Computed values

| Formula | Space group | Method | net magnetic moment μ [μ_B/atom] |
|---|---|---|---|
| Ca4TiRuO8 | Cmmm | HSE06 | 0.14 |